orthorhombic HfSn2SiO8 in No. 35 / DFT-PBEsol / hole mass (harmonic mean over directions): 1.647 m_e